crystal  system  method  remark  result
amorphous HfO2 with 6.7 OH per nm²  O atom (bonded to H and C, and to Hf of the surface; donating an H bond to O) of intact adsorbed MeOH, coverage 0.84 per nm²  r2SCAN on r2SCAN+rVV10 geometries  one small patch, and a learned potential made the glass  ground-state q_Bader(O) -1.26 e; net Bader charge of the core-ionized oxygen atom, core-hole charge included -0.78 e; Bader electrons gained by the adsorbate upon core-hole creation (overestimates the charge transfer) 0.20
(101) surface of α-cristobalite SiO2 with a single-silanol density of 4.9 nm⁻²  surface O atom (bonded to H and Si, and to Hf of the adsorbate; donating an H bond to O; level with the adsorbate-free surface's top heavy atom) beside the adsorbed product of the step Hf-O-H* + TiCl4 → Hf-O-TiCl3* + HCl (earlier: HfCl4 binds at O-H and loses Cl as HCl, then H2O replaces the grafted group's Cl with OH, releasing HCl (three times)), areal coverage of 0.61 per square nanometer  r2SCAN on r2SCAN+rVV10 geometries  the product may have lower forms  ground-state q_Bader(O) -1.47 e; net Bader charge of the core-ionized oxygen atom, core-hole charge included -0.89 e
hydroxylated α-Al2O3(0001), with 15.3 bridging OH per nm²  surface O atom (bonded to 2 Al, and to Ru of the adsorbate; accepting an H bond from O; 0.1 Å below the adsorbate-free surface's top heavy atom) beside the adsorbed product of the step O-H* + Ru(EtCp)2 → O-Ru(EtCp)* + EtCpH, coverage 0.73 per nm²  r2SCAN on r2SCAN+rVV10 geometries  the product may have lower forms  ground-state q_Bader(O) -1.46 e; net Bader charge of the core-ionized oxygen atom, core-hole charge included -0.87 e